Computed values

DFT (r2SCAN) predicts that tetragonal CuPd₄Ni₄ [I4/mmm] has a modulus of elasticity in shear of 68 GPa and a tensile modulus of 183 GPa.
DFT (r2SCAN) predicts that hexagonal AlBeON [P6₃mc] has a modulus of elasticity in shear of 191 GPa and a tensile modulus of 454 GPa.
r2SCAN+rVV10 gives rhombohedral Cr₃RbCs₃GeBr₆Cl₆ [R3̄m] a modulus of elasticity in shear of 19 GPa and a tensile modulus of 48 GPa.
r2SCAN+U+rVV10 predicts that Cs3MoF8 [I-42m] has a modulus of elasticity in shear of 11 GPa and a tensile modulus of 31 GPa.
DFT (r2SCAN) predicts that monoclinic Pd₇Co₂Te₆ [C2] has a modulus of elasticity in shear of 32 GPa and a tensile modulus of 84 GPa.
DFT (r2SCAN) gives orthorhombic Sn₃Pd₁₃Ni₄ [Pmm2] a modulus of elasticity in shear of 56 GPa and a tensile modulus of 153 GPa.
DFT (r2SCAN) predicts that orthorhombic Ti₂P [Pnma] has a modulus of elasticity in shear of 92 GPa and a tensile modulus of 233 GPa.
r2SCAN+rVV10 predicts that tetragonal Bi₄CaSr₃Fr₄ [P4̄2m] has a modulus of elasticity in shear of 7 GPa and a tensile modulus of 19 GPa.
DFT (r2SCAN) predicts that tetragonal Mn₂LaGe₂ [I4/mmm] has a modulus of elasticity in shear of 56 GPa and a tensile modulus of 137 GPa.
DFT (r2SCAN) predicts that FeO2 [I-42d] has a modulus of elasticity in shear of 19 GPa and a tensile modulus of 43 GPa.
r2SCAN+U predicts that tetragonal Fe₈ZnCu₃O₁₆ [P4̄m2] has a modulus of elasticity in shear of 68 GPa and a tensile modulus of 182 GPa.
DFT (r2SCAN) predicts that Sr4HfTiO8 [Cmmm] has a modulus of elasticity in shear of 77 GPa and a tensile modulus of 193 GPa.
DFT (r2SCAN) gives Fe4Co8Al3P [P4/mmm] a modulus of elasticity in shear of 116 GPa and a tensile modulus of 293 GPa.
DFT (r2SCAN) predicts that CoBO3 [R-3c] has a modulus of elasticity in shear of 162 GPa and a tensile modulus of 397 GPa.
DFT (r2SCAN) predicts that cubic Ru₂P (diruthenium phosphide) [Fm3̄m] has a modulus of elasticity in shear of 51 GPa and a tensile modulus of 143 GPa.
DFT (r2SCAN) gives orthorhombic Ni₄La₃ [Cmcm] a modulus of elasticity in shear of 20 GPa and a tensile modulus of 56 GPa.
r2SCAN+rVV10 predicts that orthorhombic Mg₂(CH₂O₂N)(BO₃) [Ama2] has a modulus of elasticity in shear of 12 GPa and a tensile modulus of 34 GPa.
DFT (r2SCAN) gives MnAl3N4 [Pm] a modulus of elasticity in shear of 92 GPa and a tensile modulus of 238 GPa.
r2SCAN+rVV10 predicts that triclinic Cs₈O₅N₉SeF [P1] has a modulus of elasticity in shear of 4 GPa and a tensile modulus of 11 GPa.
DFT (r2SCAN) gives monoclinic TcHfO₄ [P2/c] a modulus of elasticity in shear of 84 GPa and a tensile modulus of 224 GPa.
Measurements on Al2SiO5 (Pnma) find a shear modulus of 95.1 GPa (sillimanite, single crystal, Voigt average of single-crystal stiffnesses, Brillouin scattering) and a Young's modulus of 236 GPa (sillimanite, single crystal, isotropic average). DFT (r2SCAN) predicts that sillimanite (Al2SiO5) [Pnma] has a modulus of elasticity in shear of 94 GPa and a tensile modulus of 239 GPa.
r2SCAN+U predicts that trigonal Mo₄Al₂O₉ [P3̄c1] has a modulus of elasticity in shear of 91 GPa and a tensile modulus of 239 GPa.
DFT (r2SCAN) predicts that monoclinic Al₂Nd₄O₉ [P2₁/c] has a modulus of elasticity in shear of 62 GPa and a tensile modulus of 160 GPa.
DFT (r2SCAN) predicts that Mn2AlGe [P4/mmm] has a modulus of elasticity in shear of 70 GPa and a tensile modulus of 170 GPa.
r2SCAN+U gives Cu2TiO4 [Imma] a modulus of elasticity in shear of 52 GPa and a tensile modulus of 141 GPa.
DFT (LDA) gives monoclinic Cr₅NaC₉Se₈ [C2/m] a modulus of elasticity in shear of 36 GPa and a tensile modulus of 88 GPa.
r2SCAN+U+rVV10 predicts that Sr3Co2O5Br2 [Cmce] has a modulus of elasticity in shear of 36 GPa and a tensile modulus of 89 GPa.
DFT-PBEsol gives orthorhombic Pt₃Ir₃Zr₂ [Pmmm] a modulus of elasticity in shear of 154 GPa and a tensile modulus of 389 GPa.
DFT (r2SCAN) predicts that trigonal CrLiK₂H₆ [P3̄m1] has a modulus of elasticity in shear of 10 GPa and a tensile modulus of 26 GPa.
DFT (r2SCAN) predicts that monoclinic Nb₅FeO₁₄ [C2/m] has a modulus of elasticity in shear of 59 GPa and a tensile modulus of 157 GPa.
DFT-PBEsol predicts that orthorhombic Ti₃BO [Cmcm] has a modulus of elasticity in shear of 125 GPa and a tensile modulus of 313 GPa.
DFT (r2SCAN) predicts that triclinic AlGa₄BeCu₆Sc₆Li₅ [P1] has a modulus of elasticity in shear of 54 GPa and a tensile modulus of 134 GPa.